PBEsol ΔSCF on r2SCAN+rVV10 geometries run on clean α-Al2O3(0001) slab, surface Al atom (bonded to 3 O, and to Cl of the adsorbate; 0.7 Å above the adsorbate-free surface's top heavy atom) beside intact adsorbed WOCl4, adsorbate coverage of 0.73 per nm² (remark: its lab check passed, but had no case like this; partly dissociated, with a bond stretched by over 18%; at best metastable, as a reacted form is lower; a bond of the surface opens) finished: XPS chemical shift of Al 2p3/2 from the substrate component = 0.66 eV
PBEsol ΔSCF on r2SCAN+rVV10 geometries run on F/AlN(0001) at θ = 0.75 F per surface Al, surface Al atom (bonded to 3 N, and to O of the adsorbate; 1.8 Å below the adsorbate-free surface's top heavy atom; Al-N 1.86 to 1.88 Å, Al-adsorbate O 1.93 Å) beside intact adsorbed acetylacetone (enol), adsorbate coverage of 1.00 per nm² (remark: its lab check passed, but had no case like this; the slab has an unscreened polarization field; the slab's own field lowers the top's lines by roughly 0.55 eV against the substrate's; a bond of the surface opens) finished: XPS chemical shift of Al 2p3/2 from the substrate component = 0.43 eV